Computed values

| Crystal | Symmetry | System | Theory | Remark | Result |
|---|---|---|---|---|---|
| Ta2CaSrO6 | No. 44 | -3.6% biaxial strain parallel to (001) | DFT (LDA) | - | density of states within about 0.2 eV of the Fermi level 0.275 states/eV per atom |
| ScAsSe2Te2 | No. 187 | in the unit cell of ScPSe2Te2 | rev-vdW-DF2 | - | density of states within about 0.2 eV of the Fermi level 0.725 states/eV per atom |
| AgSe | No. 216 | - | DFT-PBEsol | - | density of states within about 0.2 eV of the Fermi level 0.852 states/eV per atom; mean Fermi velocity 5.253 10⁵ m/s |
| CoFe2Mn | No. 47 | uniaxial strain ∥ [100]: -0.75% | DFT-PBE | doubtful | density of states within about 0.2 eV of the Fermi level 0.942 states/eV per atom |
| MnCoSn2O6 | R3 | - | DFT-PBE | - | density of states within about 0.2 eV of the Fermi level 0.621 states/eV per atom; spin polarisation near the Fermi level 97.05 %; largest spin moment on one atom 4.275 μB |
| Ge | P63/mmc | - | DFT (r2SCAN) | - | density of states within about 0.2 eV of the Fermi level 0.429 states/eV per atom |
| ZrTiSi2 | Pmc21 | +2% uniaxial strain along [001] | TPSS | - | density of states within about 0.2 eV of the Fermi level 0.311 states/eV per atom |
| In2SbBr | P-6m2 | - | rev-vdW-DF2 | - | density of states within about 0.2 eV of the Fermi level 0.426 states/eV per atom |
| L12 Cu3Pt | - | - | DFT-PBEsol | - | density of states within about 0.2 eV of the Fermi level 0.449 states/eV per atom |
| Ni3Pd3FeMn | No. 47 | uniaxial strain ∥ [010]: +0.8% | DFT (r2SCAN) | - | density of states within about 0.2 eV of the Fermi level 0.477 states/eV per atom; spin polarisation near the Fermi level -43.52 %; largest spin moment on one atom 3.996 μB; energy relative to the unstrained cell 0.382 meV/atom; uniaxial stress, positive in tension 1.242 GPa |
| AlIn2AsSb2 | No. 156 | in the unit cell of Ga2AlAsSb2 | DFT-PBEsol | - | density of states within about 0.2 eV of the Fermi level 0.050 states/eV per atom |
| Al2WB2 | No. 44 | in the unit cell of CrAl2B2 | DFT-PBE | doubtful | density of states within about 0.2 eV of the Fermi level 0.089 states/eV per atom |
| Cu2Cl3 | No. 167 | - | revPBE | - | density of states within about 0.2 eV of the Fermi level 1.095 states/eV per atom; spin polarisation near the Fermi level -7.00 %; largest spin moment on one atom 0.056 μB |
| CoSi2 | No. 191 | - | SCAN | - | density of states within about 0.2 eV of the Fermi level 0.884 states/eV per atom; mean Fermi velocity 3.886 10⁵ m/s |
| Nb2TaHfC4 | No. 12 | -3% biaxial strain parallel to (001) | DFT-PBE | - | density of states within about 0.2 eV of the Fermi level 0.318 states/eV per atom |
| L10 MnGa | P4/mmm | at 3 GPa | r²SCAN+rVV10 | - | density of states within about 0.2 eV of the Fermi level 0.442 states/eV per atom; mean Fermi velocity 5.642 10⁵ m/s; spin polarisation near the Fermi level -28.82 %; largest spin moment on one atom 2.897 μB |
| NiPdBaAs2 | No. 119 | +0.5% biaxial strain parallel to (110) | DFT-PBEsol | - | density of states within about 0.2 eV of the Fermi level 0.706 states/eV per atom; energy relative to the unstrained cell 0.200 meV/atom; mean in-plane stress, positive in tension 0.299 GPa |
| VTiGe4 | No. 22 | - | DFT (r2SCAN) | - | density of states within about 0.2 eV of the Fermi level 0.398 states/eV per atom |
| Au3Zn | Pm-3m | on the lattice of Au3Cd | optB88-vdW | - | density of states within about 0.2 eV of the Fermi level 0.332 states/eV per atom |
| Zn2PdMg | No. 225 | - | DFT-PBEsol | - | density of states within about 0.2 eV of the Fermi level 0.279 states/eV per atom; mean Fermi velocity 11.78 10⁵ m/s |
| Al2Cu5Ni | No. 166 | - | revTPSS | - | density of states within about 0.2 eV of the Fermi level 0.325 states/eV per atom |
| PbMg2 | No. 225 | in the unit cell of Mg2Sn | AM05 | doubtful | density of states within about 0.2 eV of the Fermi level 0.069 states/eV per atom |
| BaAlGe | P-6m2 | - | PBE+D3(BJ) | - | density of states within about 0.2 eV of the Fermi level 0.540 states/eV per atom; mean Fermi velocity 4.502 10⁵ m/s |
| NiAgCu4Al2 | R3m | - | RPBE | - | density of states within about 0.2 eV of the Fermi level 0.305 states/eV per atom |